First-principles data

## zinc telluride (No. 216)
vdW-DF3-opt2 results
lattice constant a: 6.126 Å
observed: a = 6.104 Å (300 K)

## alunite (KAl3S2O14H6)
rev-vdW-DF2 results
lattice constant a: 7.023 Å
lattice constant c: 17.164 Å
observed: a = 6.982, c = 17.32 Å (alunite)

## alpha-InCl (P213)
rVV10 results
calculated least direct gap: 2.04 eV

## FeBaSi4O10 (No. 130)
LDA results
magnetic moment: 0.25 μB per atom